DFT results

A-type lanthanum oxide, C substitutional on O (C_O), net spin 1 μB at charge +5 and 0 μB at charge +4, in a metastable form at charge +4 by r²SCAN (remark: one charge is never the lowest (negative U); an unsure charge correction) → offset ΔQ of the potential energy curve minima for charge states +5 and +4 2.65 amu^½ Å, max. atomic displacement, +5/+4 0.24 Å
hydroxyl-covered monoclinic HfO₂(001) with a bridging OH density of 7.6 × 10¹⁴ cm⁻², Mo atom (bonded to 2 O and 2 Cl, and to O of the surface) of intact adsorbed MoO2Cl2, coverage 0.95 per nm² by PBEsol ΔSCF on r2SCAN+rVV10 geometries (remark: its lab check passed, but had no case like this; its calibration, in a metal, may not carry over; less sure, as electrons probably drifted into a level that the hole pulls down; functionals disagree widely; less sure for a transition metal in a compound) → Mo 3d5/2 BE (vs. E_vac of the adsorbate-free surface, one-point calibration to experiment) 237.37 eV